{"formula": "rubidium mercury bromide (RbHgBr3)", "sg": "C2/m", "xc": "r2SCAN", "average volume per atom [Å3/atom]": 37}
{"formula": "Ta5W4Ru", "sg": "P4/mmm", "xc": "PBEsol", "C33 [GPa]": 432.4, "C44 [GPa]": 86.69, "isotropic Poisson ratio (VRH)": 0.337, "polycrystalline longitudinal sound velocity [km/s]": 4.739, "transverse sound velocity v_t of the polycrystalline aggregate [km/s]": 2.348, "Debye temperature Θ_D from the average sound velocity [K]": 309.4}